DFT results

* ZnInGaO4 (R3m), As on Ga's site, ordered model, neutral, averaged over directions: r²SCAN + T-matrix and Boltzmann transport (remark: this method missed its lab check; the real, disordered material conducts heat much less well; rough, as an atom is too loosely held to be harmonic) lattice thermal conductivity at 300 K (1e17 defects/cm³) 24.7 W/(m K), lattice thermal conductivity at 300 K (1e18 defects/cm³) 24.5 W/(m K), lattice thermal conductivity at 300 K (1e19 defects/cm³) 22.7 W/(m K), lattice thermal conductivity at 300 K (1e20 defects/cm³) 16.8 W/(m K), lattice thermal conductivity at 300 K (1e21 defects/cm³) 8.64 W/(m K)
* amorphous SiO2 surface bearing 4.1 OH groups per nm², reaction O-[C4H12NSi]* + Ta(NMe2)5 → O-Ta(NMe2)4* + [C4H12NSi]NMe2 (Ta(NMe2)5 = pentakis(dimethylamido)tantalum) at a full inhibitor layer of bis(dimethylamino)dimethylsilane (bound by SiMe2(NMe2)2 + H* → SiC4H12N* + C2H7N; 2.1 per nm²), less one molecule per cell,, 1.45 nm² surface unit cell: optB88-vdW//r²SCAN+rVV10 (remark: not checked against measurements; from a constrained structure, not a true saddle; one patch of a glass that a learned potential made; the reference layer relaxed to a lower form; the slab has a lower form) transition-state energy (relative to the separated reactants) 0.65 eV, activation barrier (from the adsorbed state) 1.86 eV